Simulation summary

* 4H-carborundum, complex formed by a vacancy on the C sublattice and a B-for-C substitution, both defects at cubic (k) sites of the C sublattice, net magnetic moment 1 μB when the charge is 0 and 0 μB when it is -1: HISS (remark: such values missed their lab check) relaxation energy in charge state 0, from the equilibrium geometry of charge state -1 0.78 eV, electron–phonon coupling strength (Huang–Rhys factor) in charge state 0, from the geometry of charge state -1 19, effective phonon energy ħΩ in charge state 0, along the 0/-1 configuration coordinate 39 meV, relaxation energy in charge state -1, from the equilibrium geometry of charge state 0 0.77 eV, electron–phonon coupling strength (Huang–Rhys factor) in charge state -1, from the geometry of charge state 0 17, effective phonon energy ħΩ in charge state -1, along the 0/-1 configuration coordinate 42 meV
* hexagonal lanthanum sesquioxide, F-for-O substitution, O site surrounded by 6 La atoms averaging 2.73 Å away, m_tot(q = +1) = 0 μB, m_tot(q = 0) = 1 μB: r²SCAN (remark: from an extrapolated curve; such values missed their lab check) relaxation energy in charge state 0, from the equilibrium geometry of charge state +1 0.73 eV, electron–phonon coupling strength (Huang–Rhys factor) in charge state 0, from the geometry of charge state +1 22
* zircon-type ZrSiO4, N-for-O substitution, net magnetization 1 μB (q = +4), 2 μB (q = +3): HISS (remark: it has rearranged away from the named sites; the same atoms are lower as another defect; one charge is never the lowest (negative U); such values missed their lab check) relaxation energy in charge state +4, from the equilibrium geometry of charge state +3 4.58 eV, relaxation energy in charge state +3, from the equilibrium geometry of charge state +4 0.50 eV
* indium gallium zinc oxide in P2/m, complex formed by a N-for-O substitution and a Mg-for-Zn substitution, cation-ordered cell, O site with 2 Ga + 2 Zn neighbours and average bond length 2.03 Å, M = 1 μB at charge 0, M = 0 μB at charge -1: HISS (remark: the pair isn't bound at some charges; such values missed their lab check) relaxation energy in charge state 0, from the equilibrium geometry of charge state -1 1.33 eV, electron–phonon coupling strength (Huang–Rhys factor) in charge state 0, from the geometry of charge state -1 39, effective phonon energy ħΩ in charge state 0, along the 0/-1 configuration coordinate 31 meV, relaxation energy in charge state -1, from the equilibrium geometry of charge state 0 1.34 eV, electron–phonon coupling strength (Huang–Rhys factor) in charge state -1, from the geometry of charge state 0 38, effective phonon energy ħΩ in charge state -1, along the 0/-1 configuration coordinate 32 meV
* alpha-germanium, complex formed by a substitutional P impurity and a substitutional Bi impurity, net magnetization 0 μB (q = +2), 1 μB (q = +1): r²SCAN (remark: one charge is never the lowest (negative U); the pair isn't bound at some charges; such values missed their lab check) relaxation energy in charge state +2, from the equilibrium geometry of charge state +1 0.17 eV, electron–phonon coupling strength (Huang–Rhys factor) in charge state +2, from the geometry of charge state +1 12, effective phonon energy ħΩ in charge state +2, along the +2/+1 configuration coordinate 14 meV, effective phonon energy ħΩ in charge state +1, along the +2/+1 configuration coordinate 10 meV
* bixbyite diindium trioxide in Ia-3, As-for-O substitution, spin state with total moment 0 μB for defect charge +5 and 1 μB for defect charge +4, metastable form of the defect at charge +5: HSE (remark: it has rearranged away from the named sites; one charge is never the lowest (negative U); an unsure charge correction; from an extrapolated curve; such values missed their lab check) relaxation energy in charge state +4, from the equilibrium geometry of charge state +5 1.93 eV
* CuAu-I ordered In0.5Ga0.5As, Cu-for-Ga substitution, net magnetization 1 μB (q = -1), 0 μB (q = -2): r²SCAN (remark: one charge would lose its carrier to a band; such values missed their lab check) relaxation energy in charge state -1, from the equilibrium geometry of charge state -2 0.07 eV, electron–phonon coupling strength (Huang–Rhys factor) in charge state -1, from the geometry of charge state -2 5.1, effective phonon energy ħΩ in charge state -1, along the -1/-2 configuration coordinate 11 meV, relaxation energy in charge state -2, from the equilibrium geometry of charge state -1 0.07 eV, electron–phonon coupling strength (Huang–Rhys factor) in charge state -2, from the geometry of charge state -1 5.4, effective phonon energy ħΩ in charge state -2, along the -1/-2 configuration coordinate 11 meV
* boron nitride in F-43m, Fe-for-B substitution, spin state with total moment 0 μB for defect charge +1 and 1 μB for defect charge 0, metastable form of the defect at charge 0: DD-r²SCAN (remark: a lower electronic state was found; such values missed their lab check) relaxation energy in charge state +1, from the equilibrium geometry of charge state 0 0.59 eV, electron–phonon coupling strength (Huang–Rhys factor) in charge state +1, from the geometry of charge state 0 6.2, effective phonon energy ħΩ in charge state +1, along the +1/0 configuration coordinate 84 meV, relaxation energy in charge state 0, from the equilibrium geometry of charge state +1 0.63 eV, electron–phonon coupling strength (Huang–Rhys factor) in charge state 0, from the geometry of charge state +1 6.5, effective phonon energy ħΩ in charge state 0, along the +1/0 configuration coordinate 87 meV
* HfSiO4 in I41/amd, vanadium (V, which isn't a vacancy) on Hf's site, net spin 1 μB at charge 0 and 2 μB at charge -1: r²SCAN (remark: such values missed their lab check) relaxation energy in charge state 0, from the equilibrium geometry of charge state -1 1.03 eV, electron–phonon coupling strength (Huang–Rhys factor) in charge state 0, from the geometry of charge state -1 22, effective phonon energy ħΩ in charge state 0, along the 0/-1 configuration coordinate 38 meV, relaxation energy in charge state -1, from the equilibrium geometry of charge state 0 1.21 eV, electron–phonon coupling strength (Huang–Rhys factor) in charge state -1, from the geometry of charge state 0 30, effective phonon energy ħΩ in charge state -1, along the 0/-1 configuration coordinate 34 meV
* monoclinic gallium sesquioxide, complex formed by H at an interstitial site and a S-for-O substitution, O site surrounded by 3 Ga atoms averaging 1.91 Å away, m_tot(q = +2) = 1 μB, m_tot(q = +1) = 0 μB: HSE (remark: one charge is never the lowest (negative U); the pair isn't bound at some charges; such values missed their lab check) relaxation energy in charge state +2, from the equilibrium geometry of charge state +1 0.90 eV, electron–phonon coupling strength (Huang–Rhys factor) in charge state +2, from the geometry of charge state +1 25, effective phonon energy ħΩ in charge state +2, along the +2/+1 configuration coordinate 29 meV, relaxation energy in charge state +1, from the equilibrium geometry of charge state +2 1.20 eV, electron–phonon coupling strength (Huang–Rhys factor) in charge state +1, from the geometry of charge state +2 30, effective phonon energy ħΩ in charge state +1, along the +2/+1 configuration coordinate 34 meV
* argutite (germanium(IV) oxide), vanadium-for-Ge substitution, net magnetization 0 μB (q = +1), 1 μB (q = 0): HSE (remark: such values missed their lab check) relaxation energy in charge state +1, from the equilibrium geometry of charge state 0 0.84 eV, electron–phonon coupling strength (Huang–Rhys factor) in charge state +1, from the geometry of charge state 0 17, effective phonon energy ħΩ in charge state +1, along the +1/0 configuration coordinate 38 meV, relaxation energy in charge state 0, from the equilibrium geometry of charge state +1 1.05 eV, electron–phonon coupling strength (Huang–Rhys factor) in charge state 0, from the geometry of charge state +1 21, effective phonon energy ħΩ in charge state 0, along the +1/0 configuration coordinate 42 meV
* cubic diamond (carbon), interstitial C, net magnetization 1 μB (q = +1), 0 μB (q = 0): DD-r²SCAN (remark: a lower electronic state was found; the spin is unsure; may be a broken-symmetry spin state; such values missed their lab check) relaxation energy in charge state +1, from the equilibrium geometry of charge state 0 0.23 eV, electron–phonon coupling strength (Huang–Rhys factor) in charge state +1, from the geometry of charge state 0 2.8, effective phonon energy ħΩ in charge state +1, along the +1/0 configuration coordinate 83 meV, relaxation energy in charge state 0, from the equilibrium geometry of charge state +1 0.18 eV, electron–phonon coupling strength (Huang–Rhys factor) in charge state 0, from the geometry of charge state +1 2.4, effective phonon energy ħΩ in charge state 0, along the +1/0 configuration coordinate 75 meV
* 2H-aluminium nitride, Re-for-Al substitution, net magnetization 2 μB (q = +2), 1 μB (q = +1): DD-r²SCAN (remark: such values missed their lab check) relaxation energy in charge state +2, from the equilibrium geometry of charge state +1 0.78 eV, electron–phonon coupling strength (Huang–Rhys factor) in charge state +2, from the geometry of charge state +1 21, effective phonon energy ħΩ in charge state +2, along the +2/+1 configuration coordinate 30 meV, relaxation energy in charge state +1, from the equilibrium geometry of charge state +2 0.78 eV, electron–phonon coupling strength (Huang–Rhys factor) in charge state +1, from the geometry of charge state +2 21, effective phonon energy ħΩ in charge state +1, along the +2/+1 configuration coordinate 31 meV
* fluorite calcium difluoride, H at an interstitial site, net magnetization 0 μB (q = +1), 1 μB (q = 0): HSE (remark: one charge is never the lowest (negative U); from an extrapolated curve; such values missed their lab check) relaxation energy in charge state 0, from the equilibrium geometry of charge state +1 6.40 eV
* zinc-blende gallium(III) antimonide, Cu-for-Ga substitution, net magnetization 1 μB (q = -1), 0 μB (q = -2): HSE (remark: depends on the cell's size; such values missed their lab check) relaxation energy in charge state -1, from the equilibrium geometry of charge state -2 0.03 eV, electron–phonon coupling strength (Huang–Rhys factor) in charge state -1, from the geometry of charge state -2 2.7, effective phonon energy ħΩ in charge state -1, along the -1/-2 configuration coordinate 10 meV, relaxation energy in charge state -2, from the equilibrium geometry of charge state -1 0.04 eV, electron–phonon coupling strength (Huang–Rhys factor) in charge state -2, from the geometry of charge state -1 3.0, effective phonon energy ħΩ in charge state -2, along the -1/-2 configuration coordinate 12 meV
* α-Al2O3 in R-3c, F on O's site next to interstitial H, net spin 0 μB at charge +2 and 1 μB at charge +1, in a metastable form at charge +2: HSE (remark: one charge is never the lowest (negative U); the pair isn't bound at some charges; such values missed their lab check) relaxation energy in charge state +2, from the equilibrium geometry of charge state +1 4.53 eV
* cubic yttrium sesquioxide in Ia-3, Si-for-Y substitution, Y site surrounded by 6 O atoms averaging 2.28 Å away, m_tot(q = +2) = 1 μB, m_tot(q = +1) = 0 μB: DD-r²SCAN (remark: such values missed their lab check) relaxation energy in charge state +2, from the equilibrium geometry of charge state +1 1.31 eV, electron–phonon coupling strength (Huang–Rhys factor) in charge state +2, from the geometry of charge state +1 35, effective phonon energy ħΩ in charge state +2, along the +2/+1 configuration coordinate 33 meV, relaxation energy in charge state +1, from the equilibrium geometry of charge state +2 1.40 eV, electron–phonon coupling strength (Huang–Rhys factor) in charge state +1, from the geometry of charge state +2 35, effective phonon energy ħΩ in charge state +1, along the +2/+1 configuration coordinate 35 meV
* alpha-quartz silicon(IV) oxide in P3221, complex formed by a vacancy on the O sublattice and a F-for-O substitution, spin state with total moment 1 μB for defect charge +2 and 0 μB for defect charge +1, metastable form of the defect at charge +1: HISS (remark: one charge is never the lowest (negative U); the pair isn't bound at some charges; such values missed their lab check) relaxation energy in charge state +2, from the equilibrium geometry of charge state +1 1.75 eV, electron–phonon coupling strength (Huang–Rhys factor) in charge state +2, from the geometry of charge state +1 39, effective phonon energy ħΩ in charge state +2, along the +2/+1 configuration coordinate 40 meV, relaxation energy in charge state +1, from the equilibrium geometry of charge state +2 1.99 eV, electron–phonon coupling strength (Huang–Rhys factor) in charge state +1, from the geometry of charge state +2 55, effective phonon energy ħΩ in charge state +1, along the +2/+1 configuration coordinate 32 meV
* monoclinic zirconium(IV) oxide in P21/c, N-for-O substitution, at the O site with 3 Zr neighbors (average distance 2.09 Å), spin moment 1 μB in the +4 charge state and 0 μB in the +3 charge state, with the +3 charge state in a metastable structure: HISS (remark: it has rearranged away from the named sites; one charge is never the lowest (negative U); such values missed their lab check) relaxation energy in charge state +4, from the equilibrium geometry of charge state +3 1.91 eV, electron–phonon coupling strength (Huang–Rhys factor) in charge state +4, from the geometry of charge state +3 47, effective phonon energy ħΩ in charge state +4, along the +4/+3 configuration coordinate 37 meV, relaxation energy in charge state +3, from the equilibrium geometry of charge state +4 1.88 eV, electron–phonon coupling strength (Huang–Rhys factor) in charge state +3, from the geometry of charge state +4 33, effective phonon energy ħΩ in charge state +3, along the +4/+3 configuration coordinate 55 meV
* zinc-blende gallium monoarsenide, Pd-for-Ga substitution, net magnetization 3 μB (q = 0), 2 μB (q = -1): HISS (remark: the spin is unsure; such values missed their lab check) relaxation energy in charge state 0, from the equilibrium geometry of charge state -1 0.17 eV, electron–phonon coupling strength (Huang–Rhys factor) in charge state 0, from the geometry of charge state -1 14, effective phonon energy ħΩ in charge state 0, along the 0/-1 configuration coordinate 12 meV, relaxation energy in charge state -1, from the equilibrium geometry of charge state 0 0.16 eV, electron–phonon coupling strength (Huang–Rhys factor) in charge state -1, from the geometry of charge state 0 13, effective phonon energy ħΩ in charge state -1, along the 0/-1 configuration coordinate 12 meV
* β-Si3N4 in P63/m, B on Si's site next to C on N's site, on the N site with 3 Si neighbours at a mean 1.73 Å, net spin 0 μB at charge +2 and 1 μB at charge +1: r²SCAN (remark: a lower electronic state was found; one charge would lose its carrier to a band; such values missed their lab check) relaxation energy in charge state +2, from the equilibrium geometry of charge state +1 0.62 eV, electron–phonon coupling strength (Huang–Rhys factor) in charge state +2, from the geometry of charge state +1 16, effective phonon energy ħΩ in charge state +2, along the +2/+1 configuration coordinate 30 meV, relaxation energy in charge state +1, from the equilibrium geometry of charge state +2 1.97 eV, electron–phonon coupling strength (Huang–Rhys factor) in charge state +1, from the geometry of charge state +2 33, effective phonon energy ħΩ in charge state +1, along the +2/+1 configuration coordinate 56 meV
* sinoite (disilicon dinitride oxide), P-for-Si substitution, net magnetization 0 μB (q = +1), 1 μB (q = 0): DD-r²SCAN (remark: one charge is never the lowest (negative U); such values missed their lab check) relaxation energy in charge state +1, from the equilibrium geometry of charge state 0 2.94 eV, electron–phonon coupling strength (Huang–Rhys factor) in charge state +1, from the geometry of charge state 0 53, effective phonon energy ħΩ in charge state +1, along the +1/0 configuration coordinate 53 meV, effective phonon energy ħΩ in charge state 0, along the +1/0 configuration coordinate 52 meV, emission FWHM at 0 K for hole capture in charge state 0 0.89 eV
* diamond cubic elemental silicon, complex formed by a substitutional Bi impurity and a substitutional Bi impurity, net magnetization 1 μB (q = +1), 0 μB (q = 0): DD-r²SCAN (remark: one charge is never the lowest (negative U); it has rearranged away from the named sites; the pair isn't bound at some charges; from an extrapolated curve; such values missed their lab check) relaxation energy in charge state 0, from the equilibrium geometry of charge state +1 0.28 eV
* monoclinic HfO2 in P21/c, N on O's site next to a vacancy of O, on the O site with 3 Hf neighbours at a mean 2.08 Å and the O site with 3 Hf neighbours at a mean 2.08 Å, net spin 0 μB at charge +3 and 1 μB at charge +2, in a metastable form at charge +2: DD-r²SCAN (remark: one charge is never the lowest (negative U); such values missed their lab check) relaxation energy in charge state +3, from the equilibrium geometry of charge state +2 1.28 eV, electron–phonon coupling strength (Huang–Rhys factor) in charge state +3, from the geometry of charge state +2 43, effective phonon energy ħΩ in charge state +3, along the +3/+2 configuration coordinate 25 meV, relaxation energy in charge state +2, from the equilibrium geometry of charge state +3 1.25 eV, electron–phonon coupling strength (Huang–Rhys factor) in charge state +2, from the geometry of charge state +3 41, effective phonon energy ħΩ in charge state +2, along the +3/+2 configuration coordinate 26 meV
* alpha-gallium mononitride, complex formed by H at an interstitial site and a P-for-N substitution, spin state with total moment 1 μB for defect charge 0 and 0 μB for defect charge -1, metastable form of the defect at charge -1: r²SCAN (remark: one charge is never the lowest (negative U); such values missed their lab check) relaxation energy in charge state 0, from the equilibrium geometry of charge state -1 0.91 eV, electron–phonon coupling strength (Huang–Rhys factor) in charge state 0, from the geometry of charge state -1 21, effective phonon energy ħΩ in charge state 0, along the 0/-1 configuration coordinate 39 meV, relaxation energy in charge state -1, from the equilibrium geometry of charge state 0 1.26 eV, electron–phonon coupling strength (Huang–Rhys factor) in charge state -1, from the geometry of charge state 0 24, effective phonon energy ħΩ in charge state -1, along the 0/-1 configuration coordinate 51 meV
* cassiterite (tin(IV) oxide), Rh-for-Sn substitution, net magnetization 2 μB (q = +1), 1 μB (q = 0): DD-r²SCAN (remark: such values missed their lab check) relaxation energy in charge state +1, from the equilibrium geometry of charge state 0 0.66 eV, electron–phonon coupling strength (Huang–Rhys factor) in charge state +1, from the geometry of charge state 0 12, effective phonon energy ħΩ in charge state +1, along the +1/0 configuration coordinate 48 meV, relaxation energy in charge state 0, from the equilibrium geometry of charge state +1 0.68 eV, electron–phonon coupling strength (Huang–Rhys factor) in charge state 0, from the geometry of charge state +1 12, effective phonon energy ħΩ in charge state 0, along the +1/0 configuration coordinate 49 meV
* zinc-blende GaP in F-43m, Sb on Ga's site, net spin 0 μB at charge 0 and 1 μB at charge -1: HSE (remark: from an extrapolated curve; such values missed their lab check) relaxation energy in charge state -1, from the equilibrium geometry of charge state 0 0.29 eV, electron–phonon coupling strength (Huang–Rhys factor) in charge state -1, from the geometry of charge state 0 29
* ordered Hf0.5Zr0.5O2 in Pc, Fe-for-Hf substitution, spin state with total moment 4 μB for defect charge +2 and 5 μB for defect charge +1, metastable form of the defect at charge +2: HSE (remark: the same atoms are lower as another defect; may be a broken-symmetry spin state; the spin is unsure; from an extrapolated curve; such values missed their lab check) relaxation energy in charge state +2, from the equilibrium geometry of charge state +1 0.97 eV, electron–phonon coupling strength (Huang–Rhys factor) in charge state +2, from the geometry of charge state +1 30
* ordered In0.75Al0.25As in P-43m, Pd-for-Al substitution, alloy with an ordered atomic arrangement: DD-RSH-CAM (remark: unreliable, as a larger cell changes the relaxation energy greatly) relaxation energy E_rel (hole capture, initial charge -1) 0.16 eV, mean phonon energy ħω for hole capture at q = -1 15 meV
* tetragonal strontium titanium trioxide, Pd-for-Ti substitution, net magnetization 0 μB (q = 0), 1 μB (q = -1): DD-r²SCAN (remark: depends on the cell's size; may include a distortion of the host itself; such values missed their lab check) relaxation energy in charge state 0, from the equilibrium geometry of charge state -1 1.20 eV, electron–phonon coupling strength (Huang–Rhys factor) in charge state 0, from the geometry of charge state -1 26, effective phonon energy ħΩ in charge state 0, along the 0/-1 configuration coordinate 39 meV, relaxation energy in charge state -1, from the equilibrium geometry of charge state 0 1.25 eV, electron–phonon coupling strength (Huang–Rhys factor) in charge state -1, from the geometry of charge state 0 27, effective phonon energy ħΩ in charge state -1, along the 0/-1 configuration coordinate 40 meV
* wurtzite indium mononitride, C-for-N substitution: HSE (remark: an unsure finite-size correction; unreliable, as a larger cell changes the relaxation energy greatly; this method missed its lab check on levels) relaxation energy E_rel (hole capture, initial charge -1) 0.30 eV
* bixbyite scandium sesquioxide, N-for-O substitution, spin state with total moment 1 μB for defect charge +4 and 2 μB for defect charge +3, metastable form of the defect at charge +3: HSE (remark: it has rearranged away from the named sites; one charge is never the lowest (negative U); a lower electronic state was found; such values missed their lab check) relaxation energy in charge state +4, from the equilibrium geometry of charge state +3 1.17 eV, electron–phonon coupling strength (Huang–Rhys factor) in charge state +4, from the geometry of charge state +3 27, effective phonon energy ħΩ in charge state +4, along the +4/+3 configuration coordinate 38 meV, relaxation energy in charge state +3, from the equilibrium geometry of charge state +4 1.15 eV, electron–phonon coupling strength (Huang–Rhys factor) in charge state +3, from the geometry of charge state +4 25, effective phonon energy ħΩ in charge state +3, along the +4/+3 configuration coordinate 39 meV